DFT results

1. tetragonal MnKCsF4 [I4mm]: r2SCAN+U mh (∥ ab) 29 m₀
2. tetragonal PtPdNiMo [P4mm]: r²SCAN average partial charge on molybdenum by Bader partitioning 0.77 e, average partial charge on nickel by Bader partitioning -0.15 e, average partial charge on palladium by Bader partitioning -0.12 e, average partial charge on platinum by Bader partitioning -0.49 e
3. cubic Fe4Cu3TbO12 [Im-3]: r2SCAN+U average Bader volume of Tb 13.0 Å³, average Bader volume of Cu 9.1 Å³, average Bader volume of Fe 7.2 Å³, average Bader volume of O 10.9 Å³
4. Cd(BF4)I [C2/m]: r2SCAN+rVV10 minimum boron–fluorine bond distance d_min 1.35 angstrom, minimum cadmium–fluorine bond distance d_min 2.21 angstrom, minimum cadmium–iodine bond distance d_min 2.76 angstrom
5. monoclinic Nb2Ti2Hf [P2_1/m]: r²SCAN Drude plasma frequency 2.40 eV, square root of the mean-square Fermi velocity 2.15 ×10⁵ m/s, ρλ 20.1 ×10⁻¹⁶ Ω m², lowest free-carrier plasma energy 2.11 eV, maximum plasma frequency 2.71 eV, ρ × λ (best axis) 16.6 ×10⁻¹⁶ Ω m²
6. Ba2La3S6 [C2/m]: r2SCAN+rVV10 mean atomic volume 30.8 Å3/atom
7. hexagonal CuV3Ta2 [P6_3/mmc]: r²SCAN bandwidth of hyperbolic dispersion 0.00 eV, average interband ε₂ between 800 and 2500 nm 60
8. trigonal RbCs2H3 [P-3m1]: r2SCAN+rVV10 electron effective mass in the ab plane 0.46 m₀, c-axis electron effective mass 0.57 m₀
9. monoclinic PuK3F6 [P2_1/c]: r²SCAN net spin moment 0.50 μ_B/atom
10. CaNiAs [P63/mmc]: r²SCAN μ_Ni 0.17 μB
11. BaRhZnGa2 [P4/mmm]: r²SCAN L* value 74, color coordinate a* 0.00, colour coordinate b* -5, C* 5
12. monoclinic K2NiN4O12 [Cc]: r2SCAN+U shifted to the HSE06 gap E_onset (direct absorption, α = 1/μm) 5.21 eV, theoretical absorption onset relative to the band gap 0.25 eV, E_onset (direct absorption, α = 10/μm) 6.05 eV, α_dir(589 nm) 0.00 per μm, ideal solar conversion efficiency of a 0.5 micron thick PV cell without phonon-assisted absorption 0.0 %
13. orthorhombic SnHfS3 [Pnma]: r2SCAN+rVV10 shifted to the HSE06 gap theoretical absorption onset relative to the band gap 0.49 eV, E_onset (direct absorption, α = 10/μm) 2.92 eV, α_dir(589 nm) 0.80 per μm, ideal solar conversion efficiency of a 0.5 micron thick PV cell without phonon-assisted absorption 17.2 %
14. tetragonal PdNi2Zr [P4/mmm]: r²SCAN L* value 85, color coordinate a* 0.00, colour coordinate b* 3, C* 3
15. triclinic C5H22B11NSn [P-1]: r2SCAN+rVV10 energy separation between the two highest valence bands 0.00 eV
16. tetragonal Al2CoMn [P4/mmm]: r²SCAN reflectance at 450 nm 44 %, reflectance at 550 nm 45 %, reflectance at 633 nm 46 %, reflectance at 650 nm 47 %
17. tetragonal GaInScCa [P4mm]: r²SCAN Sc 3d PDOS per atom integrated over occupied states 1.9, normalized first moment of the occupied Sc 3d projected density of states about EF -1.78 eV, In 5s PDOS per atom integrated over occupied states 1.3, normalized first moment of the occupied In 5s projected density of states about EF -5.65 eV, In 5p PDOS per atom integrated over occupied states 2.6, normalized first moment of the occupied In 5p projected density of states about EF -2.22 eV
18. monoclinic PaThRb2Te4 [P2/m]: r2SCAN+rVV10 minimum protactinium–tellurium bond distance d_min 3.16 angstrom, minimum thorium–tellurium bond distance d_min 3.17 angstrom, minimum rubidium–tellurium bond distance d_min 3.58 angstrom
19. triclinic C4H4ON2S [P-1]: r2SCAN+rVV10 theoretical lowest direct bandgap 3.29 eV
20. monoclinic Ac2YRb3Se6 [C2/m]: r2SCAN+rVV10 E above hull 14 meV atom⁻¹, cohesive energy Ec 4.62 eV per atom, crystal density 5.18 g cm⁻³, ΔEf with SOC -2.060 eV per atom
21. monoclinic GaCdLi3 [P2_1/m]: r²SCAN average Bader volume of Li 3.9 Å³, average Bader volume of Cd 36.8 Å³, average Bader volume of Ga 34.6 Å³
22. orthorhombic Zn3PtTi4 [Pmma]: r²SCAN average Bader volume of Ti 11.5 Å³, average Bader volume of Pt 24.9 Å³, average Bader volume of Zn 17.3 Å³
23. trigonal IrCrAgO6 [P-31c]: r²SCAN minimum chromium–oxygen bond distance d_min 1.88 angstrom, minimum iridium–oxygen bond distance d_min 1.92 angstrom, minimum silver–oxygen bond distance d_min 2.28 angstrom
24. orthorhombic BiRh2Y6 [Immm]: r²SCAN Bi 6p PDOS per atom integrated over occupied states 3.7, normalized first moment of the occupied Bi 6p projected density of states about EF -3.28 eV
25. vacancy-ordered double perovskite rubidium hexaiodotellurate [P4/mnc]: r2SCAN+rVV10 E above hull 0.0 meV atom⁻¹, cohesive energy Ec 2.32 eV per atom, crystal density 4.59 g cm⁻³, ΔEf with SOC -0.873 eV per atom
26. tetragonal Mo5B2As [I4/mcm]: r²SCAN E_form -0.30 eV per atom
27. orthorhombic Cr3Tl2O12 [Pbcn]: r²SCAN c-axis electron effective mass 1.8 m₀, effective electron mass in the b direction 1.9 m₀, electron effective mass along a 49 m₀
28. triclinic C16H10CdCl2N10S2 [P-1]: r2SCAN+rVV10 average partial charge on cadmium by Bader partitioning 1.28 e, average partial charge on carbon by Bader partitioning 0.55 e, average partial charge on nitrogen by Bader partitioning -1.13 e, average partial charge on hydrogen by Bader partitioning 0.13 e, average partial charge on sulfur by Bader partitioning 0.15 e, average partial charge on chlorine by Bader partitioning -0.22 e
29. tetragonal TiCu4S4 [I-42m]: r²SCAN stiffness matrix element C11 136 GPa, stiffness matrix element C12 55.9 GPa, stiffness matrix element C13 62.9 GPa, stiffness matrix element C33 117 GPa, stiffness matrix element C44 40.4 GPa, stiffness matrix element C66 52.2 GPa
30. tetragonal Co2LaAs2 [P4/nmm]: r²SCAN ε″ (interband, 3 eV) 11, ε″ (interband, 5 eV) 9.8
31. monoclinic GaCuLaSrO5 [Cc]: HSE theoretical lowest direct bandgap 3.74 eV
32. monoclinic Ga3Pt2MgCa2 [Cm]: r²SCAN stiffness matrix element C46 5.5 GPa